Computed values

According to PBEsol, RhCo3 [P-6m2] (+3.6% uniaxial strain along [0001]) has a unit-cell edge length a of 2.532 Å, a c-axis length of 8.318 Å, a theoretical density of 10.06 g/cm^3, a mean distance to the closest neighbouring atom of 2.488 Å, a d_min(Co–first shell) of 2.473 Å and a maximum first-shell bond length around cobalt of 2.612 Å.

According to PBE, Li2Cu2TiS4 [I-42m] has a ΔHf of -0.92 eV atom⁻¹.

At the LDA level, anatase (TiO2) (ε_[001] = +2%, uniaxial) shows a min. optical phonon freq. at Γ (imag. as negative) of 160.0 cm^-1.

According to AM05, a two-dimensional crystal of HfSnS2Se2 (at the lattice parameters of HfTiS2Se2) (remark: doubtful) has an E_vac − EF of 5.31 eV.